* (100)-oriented ordered Cs<sub>0.5</sub>Rb<sub>0.5</sub>SbS<sub>2</sub> surface (No. 5), 15.8 Å slab: r2SCAN γ<sub>surf</sub> 0.18 J m⁻²
* MgBi<sub>4</sub>O<sub>8</sub> (magnesium bismuth oxide) (No. 2), neutral Bi vacancy (VBi) (site 2 of 3), relative to the pure elements, supercell of 26 atoms: LDA defect formation energy 6.02 eV
* MgCu<sub>2</sub>Se<sub>2</sub> (magnesium copper selenide) (No. 166), (11-20) slab, 11.7 Å slab: HSEsol computed E<sub>g</sub>^dir 1.542 eV
* VFeF6 (R-3), Ni substituting for Fe, 1 in 4: HSE06 computed E<sub>LUMO</sub> − E<sub>HOMO</sub> 0.000 eV, total magnetic moment per cell 10 μ_B, maximum site-projected spin moment 4.348 μ_B
* HfNb<sub>4</sub>C<sub>3</sub> (hafnium niobium carbide) (No. 194): HSE06 N(E) within ~0.4 eV of E<sub>F</sub> 0.394 states/eV per atom, second-order elastic constant C<sub>11</sub> 338.1 GPa, second-order elastic constant C<sub>12</sub> 261.9 GPa, second-order elastic constant C<sub>13</sub> 117.7 GPa, second-order elastic constant C<sub>33</sub> 443.1 GPa, second-order elastic constant C<sub>44</sub> -514.8 GPa
* ZnNbF<sub>6</sub> (zinc niobium fluoride) (No. 148), neutral F self-interstitial (F<sub>i</sub>), supercell size: 32 atoms: HISS (remark: doubtful: the average over energy may be far from the value at the Fermi level itself, and can even change the other way) N(E) within ~0.4 eV of E<sub>F</sub> 0.347 states/eV per atom
* Ga<sub>3</sub>Al<sub>3</sub>N<sub>5</sub>Sb (No. 156), O dopant on a N site (ON) (site 1 of 5), dopant: O, 20%: rev-vdW-DF2 N(E) within ~0.4 eV of E<sub>F</sub> 0.106 states/eV per atom
* ZrTi<sub>2</sub>V<sub>2</sub>N<sub>5</sub> (zirconium titanium vanadium nitride) (No. 139), (110) slab, 6.4 Å slab: HSE06 net spin moment 0.34 Bohr magnetons per atom
* tetragonal zircon BiVO<sub>4</sub> (No. 141), Gd dopant on a Bi site (Gd<sub>Bi</sub>), 1 in every 6 substituted: PBEsol ΔE<sub>sub</sub> -6.25 eV
* TlCdBr3 (Pnma), (010) surface, 8.2 Å film: N12 (remark: doubtful: a label or description may not fit the structure that was computed) ionisation energy 6.35 eV
* VPt8 (I4/mmm), (110) surface, 11.7 Å film: WC (remark: doubtful: it includes the strain energy of another functional's geometry) γ<sub>surf</sub> 2.22 J m⁻²
* VW2Cr3 (P4/mmm), (101) surface, 11.2 Å film: HSE06 (remark: doubtful: it includes the strain energy of another functional's geometry) γ<sub>surf</sub> 4.00 J m⁻²
* SrMgPt2Zn (I-4m2), (100) surface, 4.2 Å film: PBEsol N(E) within ~0.2 eV of E<sub>F</sub> 0.311 states/eV per atom
* ZrMnRh2 (Fm-3m): PBEsol N(E) within ~0.4 eV of E<sub>F</sub> 0.475 states/eV per atom, spin polarisation in the vicinity of the Fermi level -23.35 %, maximum site-projected spin moment 3.899 μ_B
* Zr<sub>6</sub>AlO (zirconium aluminum oxide) (No. 148): r2SCAN+SOC N(E) within ~0.2 eV of E<sub>F</sub> 0.811 states/eV per atom
* La<sub>2</sub>ZnVO<sub>6</sub> (lanthanum zinc vanadium oxide) (No. 148): HSE06 maximum site-projected spin moment 0.835 μ_B